Simulation summary

[HSE06//r²SCAN+rVV10] initially bare Si(111), with adatoms and rest atoms (2×2), after adsorbing 15.6 H per nm², removal of one surface atom as SiH4(g), 1.53 nm² cell (remark: not checked against measurements; a rebuilt layer, which a real surface needn't reach; an upper bound): E_removal (easiest site found, any ligands from the surface) = 0.50 eV